Calculated properties

cubic tungsten nitride (WN2) (Fd-3m), electrons in the conduction band
functional: r²SCAN + SOC
remark: The undoped crystal's own electrons and holes change the coefficient by 10 μV/K or more up to 10¹⁸ per cm³ at 900 K, and the second set's often at heavier doping and lower temperature too. Those values hang on the gap, and on giving electrons and holes the same relaxation time. r2SCAN usually makes a gap too narrow. HSE06 gives these bands a gap of 1.36 eV
Seebeck coefficient at 900 K (doping 1e+18 per cm³): -407 μV/K
Seebeck coefficient at 900 K (doping 1e+19 per cm³): -320 μV/K
Seebeck coefficient at 900 K (doping 1e+20 per cm³): -148 μV/K

melilite-type Nd2Be2SiO7
functional: DFT (r2SCAN)
remark: signs depend on the cell's orientation
piezoelectric stress coefficient (e14): 0.40 C/m²
piezoelectric stress coefficient (e36): 0.39 C/m²

orthorhombic scandium sulfide (Sc2S3) (Fddd)
functional: r²SCAN + SOC
undoped Seebeck coefficient (900 K): -229 μV/K

tungstenite (WS2) (P63/mmc), at a temperature of 600 K
functional: r²SCAN+rVV10
frequency below which heat is carried in 100 nm grains (50%): 110 cm-1
frequency below which heat is carried in 100 nm grains (90%): 153 cm-1

RuIrO4 (Cmmm)
functional: DFT (r2SCAN)
calculated band gap with spin-orbit coupling: 0.00 eV

tetragonal ZnGeAs2 (P-4m2), at a temperature of 300 K
functional: DFT (r2SCAN)
lattice thermal conductivity: 26 W/(m K)
isotopically pure lattice thermal conductivity: 27 W/(m K)
lattice thermal conductivity in 100 nm grains: 11 W/(m K)
lattice thermal diffusivity: 15 mm²/s
isochoric heat capacity: 1.72 MJ/(m³ K)
heat capacity weighted anharmonic linewidth percent of frequency: 0.73
measured: ZnGeAs2 (I-42d): thermal conductivity 0.11 W/(cm K), or 11 W/(m K) (300 K)

LaSe2 (P21/c)
functional: r²SCAN+rVV10
energy above hull: 0.0 meV/atom
cohesive energy: 5.25 eV/atom
density: 6.33 g/cm³

cubic nickel titanium oxide (Ni2TiO4) (Fd-3m)
functional: hybrid DFT (HSE06)
electronic permittivity: 4.61
refractive index: 2.15
birefringence: 0.000
reflectance below the gap: 0.133
electronic polarisability: 9.49 Å³ per formula unit

orthorhombic BaGe6N8 (Imm2), electrons in the conduction band
functional: HSE06 + SOC
Seebeck coefficient at 300 K (doping 1e+18 per cm³): -527 μV/K
Seebeck coefficient at 300 K (doping 1e+19 per cm³): -331 μV/K
Seebeck coefficient at 300 K (doping 1e+20 per cm³): -153 μV/K
Seebeck coefficient at 300 K (doping 1e+21 per cm³): -51 μV/K

Cu2SiSe3 (Cmc21)
functional: DFT (r2SCAN)
elastic constant (C11): 118 GPa
elastic constant (C12): 53.2 GPa
elastic constant (C13): 41.0 GPa
elastic constant (C22): 116 GPa
elastic constant (C23): 42.1 GPa
elastic constant (C33): 141 GPa

tetragonal barium calcium chromium oxide (Ba2CaCr2O6) (I4/mmm), at a temperature of 300 K
functional: r²SCAN+U
lattice thermal conductivity (a): 7.6 W/(m K)
lattice thermal conductivity (b): 7.6 W/(m K)
lattice thermal conductivity (c): 3.0 W/(m K)

cubic NaClO3 (P213), valence-band holes
functional: HSE06 + SOC
remark: The holes are so heavy that they may hop rather than move in bands, which the calculation assumes
highest power factor over relaxation time (300 K): 14 ×10¹⁰ W/(m K² s)
highest power factor over relaxation time (600 K): 12 ×10¹⁰ W/(m K² s)
highest power factor over relaxation time (900 K): 11 ×10¹⁰ W/(m K² s)